{"formula": "BeHg₂ZnTe₄", "sg": "#160", "case": "+1.2% equibiaxial strain in (101̄0)", "xc": "HSE06", "calculated band gap [eV]": 0.70}